Crystal  Space group  Case  Theory  Remark  Result
Fe3Co5  I4/mmm  -  DFT-HSE06  -  net magnetization 2.29 μB/atom
Al1 As4 Ga6 P3  Cm  point defect Ti_Ga (site 3 of 6), on 1 of 18 sublattice sites  SCAN+rVV10  doubtful: it includes the strain energy of another functional's geometry  substitutional energy 0.55 eV
B2 S5 Sr2  P1  point defect P_S (site 5 of 5), on 1 of 20 sublattice sites  r2SCAN+D3(BJ)  doubtful: it includes the strain energy of another functional's geometry  substitutional energy 2.91 eV
Ir5 Pd1 (10-10) surface  P-3m1  film 7.0 angstroms in thickness  DFT-r2SCAN  -  ⟨d_NN⟩ 2.631 angstrom; film thickness t from the outermost nuclear positions 5.934 angstrom; shortest interatomic distance 2.597 angstrom
SrNi3Al2  P6/mmm  In substituting for Al, 1 in 12  PET-OMat-S (machine-learned potential)  -  substitutional energy 0.91 eV
Mo2 S1 Te3  P-6m2  point defect Fe_Mo (site 1 of 3), on 1 of 12 sublattice sites  r2SCAN+rVV10  -  substitutional energy 2.50 eV
Ga4 O7 Sr1  C2/c  point defect S_O (site 1 of 4), on 1 of 14 sublattice sites  TASK  -  computed largest spacing between adjacent energy levels near the Fermi level 3.427 eV; computed energy of the lowest unoccupied state relative to the highest occupied state 3.427 eV
Mo5 Nb1 Ti2  I4/mmm  -  SOGGA11  -  D(E) averaged from about 0.4 eV below to about 0.4 eV above E_F 0.988 states/eV per atom